First-principles data

Formula, Symmetry, Case, Theory, Remark, Result, experiment
W2MoSi6, C2/m, -, GGA-PBEsol, -, atomic volume 13 A^3/atom, -
SnSbPS6, "R3, rhombohedral", "Sn-site In, 1-in-4 replacement", PBEsol+D3(BJ), -, calculated largest energy gap near the Fermi level 0.656 eV; calculated electronic gap between occupied and empty levels 0.000 eV, -
SnPbSb2(11-20) surface, "P-6m2, hexagonal", film 10.3 angstroms in thickness, GGA-PBE, -, surface energy σ 0.3 J m-2, -
copper chromium diselenide(11-20) surface, "R3m, rhombohedral", film 5.5 angstroms in thickness, r²SCAN, doubtful: it includes the strain energy of another functional's geometry, surface energy σ 0.6 J m-2, -
Cd5SeTe4(11-20) surface, "R3m, rhombohedral", film 9.2 angstroms in thickness, GGA-PBEsol, doubtful: it includes the strain energy of another functional's geometry, surface energy σ 0.3 J m-2, -
orthorhombic copper germanium selenide(100) surface, -, film 8.0 angstroms in thickness, r²SCAN, -, calculated band gap 0.0 eV, bulk Cu2GeSe3 (Imm2): band gap 0.8 eV
AlScN2(110) surface, "P4/mmm, tetragonal", film 8.6 angstroms in thickness, GGA-PBE, -, E_vac − E_VBM 3.7 eV, -
titanium(III) nitride, -, "Ti-site Nb, 1-in-16 replacement", MACE-MPA-0 (machine-learned potential), -, ΔE_sub 1.6 eV, -
Ni2HfCaC2, "P-4m2, tetragonal", "neutral Ni antisite on the C site, 24-atom supercell", r²SCAN, -, DOS within ~0.4 eV of EF 0.515 states/eV per atom, -
SnGeSe4, "P2/m, monoclinic", "two-dimensional structure, 1L", r2SCAN+rVV10, -, calculated minimum direct band gap 0.681 eV, -
SiGe(11-20) surface, "P-6m2, hexagonal", "film thickness: 7.8 Å, termination: H", PBEsol0, -, EA 2.7 eV, -
scheelite lutetium vanadate(001) surface, -, film 5.5 angstroms in thickness, GGA-PBEsol, -, E_vac − E_VBM 7.4 eV, -
molybdenum monophosphide, "P3m1, trigonal", "P-site Te, 1-in-18 replacement", GGA-PBE, -, ΔE_sub 3.1 eV, -
silicon(IV) oxide(100) surface, "Pna2_1, orthorhombic", film 10.2 angstroms in thickness, HSE, -, EA 4.0 eV, SiO2 (phase not stated): electron affinity 0.9 eV
L12 NbRu3, Pm-3m, "(111) surface, 6.7 Å film", GGA-PBE, -, surface energy σ 2.3 J m-2, -
bcc quicksilver(001) surface, -, film 7.6 angstroms in thickness, MACE-MPA-0 (machine-learned potential), -, surface energy σ 0.1 J m-2, -